First-principles data

Task: estimate the DFT (r2SCAN) result for MnP-type MoAs [Pnma].
Answer: heat of formation -0.27 eV/atom

Task: estimate the DFT (r2SCAN) result for Pb3Ta4O13 [R3m].
Answer: calculated density 8.70 g cm⁻³, formation energy with respect to competing phases 12 meV atom⁻¹ and cohesive energy (E_coh) 6.50 eV/atom

Task: estimate the PET-MAD, in a cluster expansion on structures that the potential relaxed and DFT didn't result for Cu5Zn2Sc2S8 [Pm] (pair: Cu Zn) (remark: or higher).
Answer: temperature of complete disorder from a cluster expansion fitted to a machine-learned potential 4000 K

Task: estimate the DFT (r2SCAN) result for the (210) FeSi-type osmium monosilicide surface [P213].
Answer: E_surf 2.42 J/m²